Calculated properties

Q: What does r²SCAN give for CaB$_2$C$_{16}$ (space group No. 65)?
A: The formation energy is -0.09 eV atom⁻¹.

Task: estimate the r²SCAN result for Ba$_2$Pd (space group No. 141).
Answer: formation energy -0.43 eV atom⁻¹